First-principles data

[r2SCAN meta-GGA] added carbon atom in amorphous WN, one cell, deepest site, nearby atoms: W (2.05, 2.07, 2.09, 2.16, 2.22 Å) (remark: a most stable site has a host atom moved to another place, and a lower one may have been missed; a learned potential made the glass): frequency of the lowest of three localized C vibrations with the host held fixed = 485 cm^-1, intermediate of the three vibrational eigenfrequencies of the C atom in a static host = 718 cm^-1, carbon vibrational wavenumber in the fixed host (highest of three modes) = 747 cm^-1
[r2SCAN meta-GGA] added carbon atom in amorphous Ru₇₂B₂₈, one periodic cell, energetically preferred site, d(Ru) = 2.01, 2.02, 2.04, 2.08, 2.09, 2.28 Å (remark: a learned potential made the glass): frequency of the lowest of three localized C vibrations with the host held fixed = 452 cm^-1, intermediate of the three vibrational eigenfrequencies of the C atom in a static host = 502 cm^-1, carbon vibrational wavenumber in the fixed host (highest of three modes) = 653 cm^-1
[rev-vdW-DF2] C absorbed interstitially just under the (111) surface of Mo, C: 1.9 at./nm², strongest-binding site ≤ 2.15 Å deep: frequency ν of the softest of the three localized C modes with the host held fixed = 452 cm^-1, C vib. freq. (fixed host, 2nd highest of 3 modes) = 588 cm^-1, ν_max(C) (highest of 3 modes, fixed host) = 706 cm^-1
[rev-vdW-DF2] subsurface interstitial C under the Ni/Si-terminated NiSi(010) surface, axes b < a < c, 1.7 C atoms/nm², most stable site up to 2.15 Å deep (remark: a host atom moved far off its site): frequency ν of the softest of the three localized C modes with the host held fixed = 221 cm^-1, C vib. freq. (fixed host, 2nd highest of 3 modes) = 407 cm^-1, ν_max(C) (highest of 3 modes, fixed host) = 690 cm^-1
[rev-vdW-DF2] atomic C on the Al-terminated Al3Ti(110) surface, 1.4 C atoms/nm², most stable site: frequency ν of the softest of the three localized C modes with the host held fixed = 428 cm^-1, C vib. freq. (fixed host, 2nd highest of 3 modes) = 525 cm^-1, ν_max(C) (highest of 3 modes, fixed host) = 540 cm^-1